clean anatase TiO2(101), O atom (bonded to H and C; donating an H bond to O) of intact adsorbed acetic acid, at a coverage of 0.86/nm² by r2SCAN ΔSCF on r2SCAN+rVV10 geometries => O 1s binding energy (referenced to the vacuum level of the adsorbate-free surface, calibrated to one measured line) 538.99 eV, ΔEB(O 1s) relative to the substrate line 3.40 eV, initial-state O 1s chemical shift referenced to the substrate signal 1.36 eV, final-state (screening) contribution to the O 1s binding energy shift from the substrate line 2.04 eV